Calculated properties

Sr-Co-Zn compound SrCo₂Zn₃ in P6/mmm, no. 191, neutral Co vacancy defect, 36-atom cell, from the pure elements by r2SCAN+rVV10 → E_f -0.37 eV
Ga₅AlPSb₅ in P1, no. 1, neutral interstitial Li, 24-atom cell, from the pure elements by MACE-MPA-0 (machine-learned potential) → E_f -0.45 eV
Y2PtSi in Amm2, neutral Pt vacancy, 24-atom cell, from the pure elements by GAM (remark: doubtful: it includes the strain energy of another functional's geometry) → E_f 3.00 eV
Ca-La-Sn compound Ca₂La₃Sn₃ in P6₃/mcm, no. 193, neutral interstitial H, 32-atom cell, from the pure elements by r2SCAN+rVV10 (remark: doubtful: it includes the strain energy of another functional's geometry) → E_f -1.03 eV
Al₆NAsSb₄ in C2, no. 5, neutral Sb vacancy defect (site 1 of 4), 36-atom cell, from the pure elements by PBEsol → E_f 1.70 eV
Mg-Au-Cu-Al compound MgAu₄CuAl₂ in R3̄m, no. 166, neutral Mg vacancy defect, 32-atom cell, from the pure elements by r2SCAN → E_f 0.99 eV
Nb4AlC2As in P-6m2, neutral Al-on-As antisite, 32-atom cell, from the pure elements by SevenNet-0 (machine-learned potential) → E_f 0.72 eV
sodium gold cobalt oxide Na₂AuCoO₄ in Amm2, no. 38, neutral Co vacancy defect, 32-atom cell, from the pure elements by PBEsol (remark: not the ground state) → E_f 4.11 eV
Pt5SnSb in P4/mmm, neutral Pt vacancy (12-fold site), 28-atom cell, from the pure elements by MACE-MPA-0 (machine-learned potential) → E_f 0.14 eV
Ca-Y-Zn compound CaYZn₄ in Immm, no. 71, neutral native Y interstitial, 24-atom cell, from the pure elements by vdW-DF-cx (remark: doubtful: it includes the strain energy of another functional's geometry) → E_f 1.80 eV
BaMg2PtSi in I4mm, neutral Si interstitial, 25-atom cell, from the pure elements by MACE-MPA-0 (machine-learned potential) → E_f 1.03 eV
perovskite LiNiH₃, neutral H vacancy defect, 40-atom cell, from the pure elements by HSE06 (remark: doubtful: it includes the strain energy of another functional's geometry) → E_f 0.52 eV
Cd₄ZnSSe₄ in R3m, no. 160, neutral Cd vacancy defect (site 4 of 4), 30-atom cell, from the pure elements by r2SCAN → E_f 4.26 eV
Y2IrNiB2N2 in P-4m2, neutral Y interstitial, 32-atom cell, from the pure elements by r2SCAN+rVV10 (remark: doubtful: it includes the strain energy of another functional's geometry) → E_f 8.32 eV
yttrium zinc nitride Y₄ZnN₃ in P6₃/mmc, no. 194, neutral Y vacancy defect (6-fold site), 48-atom cell, from the pure elements by PET-MAD-S 1.6 (machine-learned potential) → E_f 4.22 eV
TaPt2S2Se4 in P3m1, neutral Ta-on-Pt antisite (next to 3 S and 3 Se), 36-atom cell, from the pure elements by HSE06+D3(BJ) (remark: doubtful: it includes the strain energy of another functional's geometry) → E_f -0.77 eV